Formula & System & Method & Remark & Result \\
\hline
amorphous oxide with a metal composition of In:Ga:Zn = 3:1:1 & In atom (neighbours O at 2.10, 2.11, 2.14 and 2.20 Å; H at 1.83 Å; nearest metal In at 3.18 Å; 1.83 Å from the defect) at an O vacancy holding one H (charge +1; as H on metal; the missing O was bonded to 3 In and 1 Zn; nearest metals In at 2.1 Å, In at 2.2 Å, Zn at 2.2 Å, In at 2.4 Å and Ga at 2.9 Å) & HSE06 ΔSCF on r²SCAN geometries & not checked against measurements; a learned potential made the glass; without the cell's charged background, about 0.2 eV higher per unit of positive charge & In 3d binding energy relative to the average for indium in the defect-free film 0.16 eV \\
a-InGaO (In:Ga = 2:1) & In atom (neighbours O at 2.14, 2.17, 2.17, 2.22 and 2.38 Å; H at 1.89 Å; nearest metal Ga at 3.13 Å; 1.89 Å from the defect) at interstitial H (charge -1; as H on metal; nearest metals In at 1.9 Å, In at 2.3 Å, Ga at 3.0 Å, Ga at 3.1 Å and In at 3.2 Å) & LAK ΔSCF on r²SCAN geometries & not checked against measurements; a learned potential made the glass; usually not the lowest form at this charge; without the cell's charged background, about 0.2 eV higher per unit of positive charge & In 3d binding energy relative to the average for indium in the defect-free film -0.49 eV \\
InP (indium phosphide) & $\mathrm{V_{P}}$–$\mathrm{Mg_{In}}$ pair, charge +2, atom: In with 3 P at 2.49 to 2.50 Å, 3.1 Å from the defect & r²SCAN ΔSCF & such values missed their lab check, which had only other elements; one k-point can split like atoms by about 0.3 eV & In 3d binding energy shift with respect to the pristine bulk 1.04 eV; initial-state component of the indium 3d XPS chemical shift, referenced to the defect-free host 1.10 eV; final-state term of the In 3d CLS (referenced to the defect-free bulk) -0.06 eV \\
amorphous oxide with a metal composition of In:Ga:Zn = 1:1:2 & In atom (with a share of the trapped electrons; neighbours O at 2.16, 2.18, 2.19 and 2.38 Å; nearest metal In at 2.86 Å; 2.07 Å from the defect) at an O vacancy with one H 3.1 Å away (charge -1; as H on metal; the missing O was bonded to 1 In, 1 Ga and 2 Zn; the metals nearest to the vacant site are In at 1.7 Å, In at 2.1 Å, Zn at 2.2 Å, Ga at 2.7 Å and Zn at 3.2 Å) & LAK ΔSCF on r²SCAN geometries & not checked against measurements; a learned potential made the glass; metals trap two of the electrons, and in HSE06 such forms are almost never as stable as charge +1; includes a lasting rearrangement of the glass; without the cell's charged background, about 0.2 eV higher per unit of positive charge & In 3d binding energy relative to the average for indium in the defect-free film -0.36 eV \\
amorphous InGaZnO$_{4}$ generated with a cooling rate of 3 K/ps & In atom (with a share of the trapped electrons; neighbours O at 2.09, 2.15, 2.29 and 2.33 Å; nearest metal In at 2.67 Å; 3.69 Å from the defect) at interstitial H (charge -1; as a hydroxyl; nearest metals Ga at 2.4 Å, Zn at 2.4 Å, In at 2.5 Å, In at 2.8 Å and Ga at 3.3 Å) & HSE06 ΔSCF on r²SCAN geometries & not checked against measurements; a learned potential made the glass; it may ionize in a larger cell; metals trap two of the electrons, and in HSE06 such forms are almost never as stable as charge +1; includes a lasting rearrangement of the glass; without the cell's charged background, about 0.2 eV higher per unit of positive charge & In 3d binding energy relative to the average for indium in the defect-free film -0.71 eV \\
a-InGaO (In:Ga = 1:2) & metal with a share of the trapped electrons at an O vacancy holding one H (charge -1; with two electrons trapped on metals) & LAK ΔSCF on r²SCAN geometries & not checked against measurements; a learned potential made the glass; without the cell's charged background, about 0.2 eV higher per unit of positive charge; some sites may ionize in a larger cell; some sites aren't minima in HSE06; some sites include a lasting rearrangement of the glass; most sites are probably less stable than at charge +1 & average In 3d binding energy shift for 28 sites occupied by In, with respect to the In average in the defect-free film -0.51 eV; minimum In 3d core-level binding-energy shift over 28 In sites (relative to the In mean in the defect-free film) -1.06 eV; In 3d BE shift vs. the defect-free film's In mean (highest of 28 sites occupied by In) 0.08 eV; ΔE$_{B}$(In 3d) relative to the In average in the defect-free film (mean of the 5 sites coordinated to 3 O) -0.56 eV; ΔE$_{B}$(In 3d) relative to the In average in the defect-free film (mean of the 13 sites coordinated to 4 O) -0.47 eV; ΔE$_{B}$(In 3d) relative to the In average in the defect-free film (mean of the 6 sites coordinated to 5 O) -0.53 eV \\
all-amorphous Al$_{2}$O$_{3}$-on-InGaZnO$_{4}$ stack & In atom (bonded to 4 O at 2.11 to 2.19 Å and 1 S at 2.57 Å; bonded to the added S; 0.8 Å into the amorphous Al2O3 from the interface) at an O vacancy with added S (charge +2; 1.6 Å into the amorphous InGaZnO4 from the interface) in a stack & r²SCAN ΔSCF on HSE06 geometries & atoms' shifts narrowly missed their lab check; one small model of the interface & In 3d binding energy shift with respect to the same atom without the defect 0.53 eV \\